Formula  System  Theory  Remark  Result
MoF6(s)  molecular crystal, space group Pnma, 4 formula units per primitive cell  rev-vdW-DF2  this method missed its lab check on differences between like compounds; melting and decomposition are ignored; the volume may be wrong, to judge by measurements; this functional's sublimation energies depend on the pseudopotentials  log10 of the vapor pressure in Pa (-175 °C) -4.7; log10 of the vapor pressure in Pa (-125 °C) 1.5; log10 of the vapor pressure in Pa (-75 °C) 4.5; log10 of the vapor pressure in Pa (25 °C) 7.4; sublimation temperature at a vapor pressure of 1 Torr 157 K
solid C6H20N4Si (SMILES CN(C)N[Si](C)(C)NN(C)C)  molecular crystal, space group P-1, 2 formula units per primitive cell  r2SCAN-D4//rev-vdW-DF2  the same calculation in rev-vdW-DF2 missed its lab check on differences between like compounds; melting and decomposition are ignored; a very soft mode may overstate the entropy and pressure  log10 of the vapor pressure in Pa (-25 °C) 1.0; log10 of the vapor pressure in Pa (25 °C) 3.9; log10 of the vapor pressure in Pa (75 °C) 5.9; sublimation temperature at a vapor pressure of 1 Torr 265 K
BBr3(s)  molecular crystal, space group P63/m, 2 formula units per primitive cell  r2SCAN+rVV10//rev-vdW-DF2  the same calculation in rev-vdW-DF2 missed its lab check on differences between like compounds; melting and decomposition are ignored; the crystal's vibrations may need more k-points  log10 of the vapor pressure in Pa (-100 °C) -1.0; log10 of the vapor pressure in Pa (-50 °C) 2.2; log10 of the vapor pressure in Pa (0 °C) 4.2; log10 of the vapor pressure in Pa (25 °C) 4.9; sublimation temperature at a vapor pressure of 1 Torr 222 K
Cr(C6H6)2(s)  molecular crystal, space group Pa-3, 4 formula units per primitive cell  PBE0-D4//rev-vdW-DF2  the same calculation in rev-vdW-DF2 missed its lab check on differences between like compounds; melting and decomposition are ignored; this method overstates metal-organics' vapor pressures, on average over tenfold  log10 of the vapor pressure in Pa (25 °C) 0.1; log10 of the vapor pressure in Pa (75 °C) 2.0; log10 of the vapor pressure in Pa (125 °C) 3.5; log10 of the vapor pressure in Pa (175 °C) 4.6; sublimation temperature at a vapor pressure of 1 Torr 351 K
solid Cu2(C11H23N2O)2 (C11H23N2O has SMILES CC(C)N=C([N-]C(C)C)OC(C)(C)C)  molecular crystal, space group Pbca, 4 formula units per primitive cell  r2SCAN+rVV10//rev-vdW-DF2  the same calculation in rev-vdW-DF2 missed its lab check on differences between like compounds; melting and decomposition are ignored  log10 of the vapor pressure in Pa (25 °C) -9.2; log10 of the vapor pressure in Pa (125 °C) -1.8; log10 of the vapor pressure in Pa (175 °C) 0.7; log10 of the vapor pressure in Pa (225 °C) 2.6; sublimation temperature at a vapor pressure of 1 Torr 485 K
solid Ga2(C8H18As)2(Et)4 (C8H18As has SMILES CC(C)(C)[As-]C(C)(C)C)  molecular crystal, space group P2/c, 2 formula units per primitive cell, hypothetical packing copied from the In analogue  r2SCAN-D4//rev-vdW-DF2  the same calculation in rev-vdW-DF2 missed its lab check on differences between like compounds; melting and decomposition are ignored; this method overstates metal-organics' vapor pressures, on average over tenfold  log10 of the vapor pressure in Pa (25 °C) -4.9; log10 of the vapor pressure in Pa (150 °C) 1.9; log10 of the vapor pressure in Pa (200 °C) 3.6; log10 of the vapor pressure in Pa (250 °C) 5.0; sublimation temperature at a vapor pressure of 1 Torr 429 K
solid Cu4(C3F5O2)4 (C3F5O2 has SMILES O=C([O-])C(F)(F)C(F)(F)F)  molecular crystal, space group P-1, 2 formula units per primitive cell, an ordered model of a disordered crystal  r2SCAN+rVV10//rev-vdW-DF2  the same calculation in rev-vdW-DF2 missed its lab check on differences between like compounds; melting and decomposition are ignored; the crystal's bond lengths may be wrong, to judge by measurements; a very soft mode may overstate the entropy and pressure  log10 of the vapor pressure in Pa (25 °C) -16.1; log10 of the vapor pressure in Pa (100 °C) -8.8; log10 of the vapor pressure in Pa (150 °C) -5.3; log10 of the vapor pressure in Pa (200 °C) -2.6; sublimation temperature at a vapor pressure of 1 Torr 598 K
solid Mo2Cl10  molecular crystal, space group Pnma, 4 formula units per primitive cell  r2SCAN+rVV10//rev-vdW-DF2  the same calculation in rev-vdW-DF2 missed its lab check on differences between like compounds; melting and decomposition are ignored; the crystal's vibrations may need more k-points; the crystal's electronic state is unsure  log10 of the vapor pressure in Pa (25 °C) -1.2; log10 of the vapor pressure in Pa (50 °C) 0.0; log10 of the vapor pressure in Pa (100 °C) 2.0; log10 of the vapor pressure in Pa (150 °C) 3.5; sublimation temperature at a vapor pressure of 1 Torr 376 K